WTe<sub>0.515</sub>S<sub>1.485</sub> (space group R3m, #160), substitutionally disordered alloy by r²SCAN+rVV10 -> V/N 20.7 Å³ per atom
Cl<sub>6</sub>Cs<sub>2</sub>HfHg (space group R-3m, #166) by r²SCAN+rVV10 -> V/N 38.9 Å³ per atom